First-principles data

AlN, $\mathrm{Ge_{Al}}$-$\mathrm{Ge_{Al}}$ pair, charge -1, spin 1/2, about Cs symmetry, nucleus: N with 3 Al at 1.81 to 1.93 Å and 1 Ge at 1.88 Å, 1.88 Å from the atom with the most spin by PBEsol on HSE06 geometries (remark: this charge is never the stable one) => ¹⁴N Fermi contact hyperfine constant 17.8 MHz, ¹⁴N dipolar HFCC A$_{dip}$ (A∥ = A$_{iso}$ + 2A_dip) 4.90 MHz, C$_Q$(¹⁴N) -2.03 MHz, local spin population from Voronoi analysis 0.110 electrons
h-BN, $\mathrm{Be_{B}}$, at the measured lattice, charge 0, spin 1/2, about C2v symmetry, nucleus: N with 3 B at 1.44 to 1.47 Å, 4.45 Å from the atom with the most spin by PBEsol on HSE06 geometries => ¹⁴N Fermi contact hyperfine constant 2.15 MHz, ¹⁴N dipolar HFCC A$_{dip}$ (A∥ = A$_{iso}$ + 2A_dip) 4.58 MHz, local spin population from Voronoi analysis 0.090 electrons
GaN, $\mathrm{Cd_{Ga}}$-$\mathrm{Al_{Ga}}$ pair, charge 0, spin 1/2, about Cs symmetry, nucleus: N with 3 Ga at 1.90 to 1.92 Å and 1 Cd at 2.14 Å, 3.55 Å from the atom with the most spin, mean of 2 alike by DD-PBE0 on HSE06 geometries => ¹⁴N Fermi contact hyperfine constant 1.46 MHz, ¹⁴N dipolar HFCC A$_{dip}$ (A∥ = A$_{iso}$ + 2A_dip) 3.03 MHz, C$_Q$(¹⁴N) -0.73 MHz, local spin population from Voronoi analysis 0.055 electrons